First-principles data

rev-vdW-DF2 gives a single I atom bound to the Ir(111) slab already carrying 1.9 C2H5C5H4 fragments per nm² (surface cell area 1.61 nm²) a closest I(ads)–Ir(surf) contact of 2.77 Å.